Calculated properties

- Ag2MnSnSe4 [I-42m, tetragonal]: PBEsol (remark: without LO-TO splitting) highest zone-center phonon frequency 224 cm⁻¹
- Ni2In [Fd-3m, cubic]: r2SCAN (remark: doubtful) resistivity at 300 K 31.1 μΩ cm